DFT results

A Ga atom (bonded to 4 O; 3.48 Å from the defect) at an O vacancy with one H 3.9 Å away (charge +1; as H on metal; the missing O was bonded to 3 Ga; the metals nearest to the vacant site are Ga at 1.8 Å, Ga at 2.1 Å, Ga at 2.4 Å, Ga at 2.9 Å and Ga at 3.2 Å) in amorphous gallium zinc oxide with an atomic Ga:Zn ratio of 5:1 was studied in HSE06 on r2SCAN geometries (remark: such values missed their lab check; a learned potential made the glass), where its C_Q (e²qQ/h) of ⁷¹Ga equals 13.0 MHz. Within LAK on r2SCAN geometries, a Ga atom (bonded to 5 O; 3.53 Å from the defect) at an O vacancy holding one H (charge -1; as H on metal; the missing O was bonded to 1 In, 2 Ga and 1 Zn; nearest metals In at 1.6 Å, Ga at 2.0 Å, Ga at 2.1 Å, Zn at 2.7 Å and Ga at 3.5 Å) in amorphous indium gallium zinc oxide with an atomic ratio of In:Ga:Zn = 2:3:1 (remark: such values missed their lab check; a learned potential made the glass; it may ionize in a larger cell; metals trap two of the electrons, and in HSE06 such forms are almost never as stable as charge +1) is found to have a C_Q (e²qQ/h) of ⁷¹Ga of 8.6 MHz. A Ga atom (bonded to 5 O; 3.60 Å from the defect) at interstitial H (charge +1; as a hydroxyl; nearest metals Ga at 2.3 Å, Ga at 2.6 Å, Ga at 2.7 Å, Ga at 2.7 Å and Ga at 2.9 Å) in Ga₂O₃ (amorphous) was studied in r2SCAN (remark: such values missed their lab check; a learned potential made the glass), where its C_Q (e²qQ/h) of ⁷¹Ga equals 17.2 MHz and its quadrupolar asymmetry equals 0.70. Within r2SCAN, a Ga atom (with a share of the trapped electrons; neighbours O at 1.84, 1.90 and 1.93 Å; nearest metal Ga at 2.64 Å; 1.62 Å from the defect) at an O vacancy (charge 0; the missing O was bonded to 1 In and 3 Ga; nearest metals Ga at 1.6 Å, Ga at 1.7 Å, Ga at 2.3 Å, In at 2.7 Å and Ga at 3.2 Å) in amorphous indium gallium oxide with an atomic In:Ga ratio of 1:2 (remark: such values missed their lab check; a learned potential made the glass) is found to have a C_Q (e²qQ/h) of ⁷¹Ga of -13.0 MHz and a quadrupolar asymmetry of 0.65. A Ga atom (bonded to 4 O; 2.66 Å from the defect) at interstitial H (charge -1; as H on metal; nearest metals Ga at 1.6 Å, Zn at 2.3 Å, Zn at 2.4 Å, Ga at 2.7 Å and Zn at 3.1 Å) in amorphous indium gallium zinc oxide with an atomic ratio of In:Ga:Zn = 1:3:2 was studied in HSE06 on r2SCAN geometries (remark: such values missed their lab check; a learned potential made the glass; usually not the lowest form at this charge), where its C_Q (e²qQ/h) of ⁷¹Ga equals 18.5 MHz. Within HSE06 on r2SCAN geometries, a Ga atom (bonded to 4 O; 3.80 Å from the defect) at an O vacancy holding one H (charge -1; as H on metal; the missing O was bonded to 2 Ga and 1 Zn; nearest metals Ga at 1.5 Å, Ga at 1.7 Å, Zn at 2.1 Å, Zn at 3.2 Å and Zn at 3.4 Å) in amorphous indium gallium zinc oxide with an atomic ratio of In:Ga:Zn = 1:1:2 (remark: such values missed their lab check; a learned potential made the glass; metals trap two of the electrons, and in HSE06 such forms are almost never as stable as charge +1) is found to have a C_Q (e²qQ/h) of ⁷¹Ga of -8.9 MHz. A Ga atom (neighbours O at 1.80, 1.86 and 1.89 Å; H at 1.61 Å; nearest metal Zn at 2.52 Å; 1.61 Å from the defect) at an O vacancy holding one H (charge +1; as H on metal; the missing O was bonded to 2 Ga and 1 Zn; nearest metals Ga at 2.1 Å, Zn at 2.3 Å, Ga at 2.4 Å, Ga at 3.0 Å and Zn at 3.2 Å) in amorphous gallium zinc oxide with an atomic Ga:Zn ratio of 1:2 was studied in r2SCAN (remark: such values missed their lab check; a learned potential made the glass; includes a lasting rearrangement of the glass), where its C_Q (e²qQ/h) of ⁷¹Ga equals 19.6 MHz and its quadrupolar asymmetry equals 0.67. Within r2SCAN, a Ga atom (bonded to 4 O at 1.85 to 1.93 Å) in amorphous indium gallium oxide with an atomic In:Ga ratio of 1:5 (quenched structure 5, no defects) (remark: such values missed their lab check; a learned potential made the glass) is found to have a C_Q (e²qQ/h) of ⁷¹Ga of 37.4 MHz and a quadrupolar asymmetry of 0.49. Within r2SCAN, a Ga atom (bonded to 5 O; 2.69 Å from the defect) at an O vacancy holding one H (charge +1; as H on metal; the missing O was bonded to 3 In; nearest metals In at 2.1 Å, In at 2.2 Å, In at 2.6 Å, Ga at 2.7 Å and Ga at 3.2 Å) in amorphous indium gallium zinc oxide with an atomic ratio of In:Ga:Zn = 2:1:3 (remark: such values missed their lab check; a learned potential made the glass) is found to have a C_Q (e²qQ/h) of ⁷¹Ga of 17.8 MHz and a quadrupolar asymmetry of 0.34. A Ga atom (bonded to 4 O; 3.90 Å from the defect) at interstitial H (charge -1; as a hydroxyl; nearest metals Ga at 2.3 Å, Ga at 2.3 Å, Zn at 2.8 Å, Zn at 3.0 Å and In at 3.0 Å) in amorphous In-Ga-Zn oxide (In:Ga:Zn = 1:2:1) was studied in LAK on r2SCAN geometries (remark: such values missed their lab check; a learned potential made the glass; metals trap two of the electrons, and in HSE06 such forms are almost never as stable as charge +1; includes a lasting rearrangement of the glass), where its C_Q (e²qQ/h) of ⁷¹Ga equals -17.9 MHz. A Ga atom (bonded to 4 O; 2.13 Å from the defect) at an O vacancy (charge +2; the missing O was bonded to 2 Ga and 1 Zn; nearest metals Zn at 1.8 Å, Ga at 2.1 Å, Ga at 2.6 Å, Zn at 3.0 Å and Ga at 3.3 Å) in amorphous Ga-Zn oxide (Ga:Zn = 2:1) was studied in r2SCAN (remark: such values missed their lab check; a learned potential made the glass), where its C_Q (e²qQ/h) of ⁷¹Ga equals 17.6 MHz and its quadrupolar asymmetry equals 0.60. Within HSE06 on r2SCAN geometries, a Ga atom (bonded to 5 O; 3.93 Å from the defect) at an O vacancy holding two H (charge 0; as two H on metals; the missing O was bonded to 2 In and 1 Ga; nearest metals Ga at 1.7 Å, In at 2.2 Å, In at 2.2 Å, In at 3.6 Å and Ga at 3.7 Å) in amorphous indium gallium oxide with an atomic In:Ga ratio of 1:1 (remark: such values missed their lab check; a learned potential made the glass) is found to have a C_Q (e²qQ/h) of ⁷¹Ga of 20.7 MHz. Within HSE06 on r2SCAN geometries, a Ga atom (bonded to 5 O; to 4 O without the defect; 3.21 Å from the defect) at an O vacancy with one H 2.6 Å away (charge -1; as H on metal; the missing O was bonded to 1 In, 1 Ga and 1 Zn; the metals nearest to the vacant site are In at 1.5 Å, Ga at 1.6 Å, Ga at 2.6 Å, Ga at 3.5 Å and Ga at 3.6 Å) in InGaZnO₄ (amorphous) (remark: such values missed their lab check; a learned potential made the glass; the structure isn't a minimum in HSE06; metals trap two of the electrons, and in HSE06 such forms are almost never as stable as charge +1) is found to have a C_Q (e²qQ/h) of ⁷¹Ga of 13.1 MHz. Within r2SCAN, a Ga atom (bonded to 4 O; 3.13 Å from the defect) at an O vacancy with one H 3.8 Å away (charge -1; as H on metal; the missing O was bonded to 1 In, 1 Ga and 2 Zn; the metals nearest to the vacant site are Zn at 1.6 Å, In at 1.6 Å, Zn at 2.1 Å, Zn at 2.4 Å and Ga at 2.9 Å) in amorphous indium gallium zinc oxide with an atomic ratio of In:Ga:Zn = 1:1:4 (remark: such values missed their lab check; a learned potential made the glass; it may ionize in a larger cell; metals trap two of the electrons, and in HSE06 such forms are almost never as stable as charge +1) is found to have a C_Q (e²qQ/h) of ⁷¹Ga of 7.7 MHz and a quadrupolar asymmetry of 0.37. Within LAK on r2SCAN geometries, a Ga atom (bonded to 4 O; 1.80 Å from the defect) at an O vacancy (charge +2; the missing O was bonded to 2 Ga and 1 Zn; nearest metals Ga at 1.8 Å, Zn at 1.9 Å, Ga at 2.7 Å, Ga at 2.7 Å and Ga at 3.4 Å) in amorphous indium gallium zinc oxide with an atomic ratio of In:Ga:Zn = 2:1:1 (remark: such values missed their lab check; a learned potential made the glass) is found to have a C_Q (e²qQ/h) of ⁷¹Ga of 24.0 MHz. A Ga atom (bonded to 4 O at 1.82 to 1.91 Å) in amorphous indium gallium zinc oxide with an atomic ratio of In:Ga:Zn = 10:1:1 (quenched structure 7, no defects) was studied in r2SCAN (remark: such values missed their lab check; a learned potential made the glass), where its C_Q (e²qQ/h) of ⁷¹Ga equals 17.9 MHz and its quadrupolar asymmetry equals 0.08.